Calculated properties

Crystal; System; Theory; Density of states N(E) averaged over approximately EF ± 0.4 eV [states/eV per atom]
AlZr3C2 MAX phase; In_Al, 1/6 substitution; DFT (PBEsol); 0.309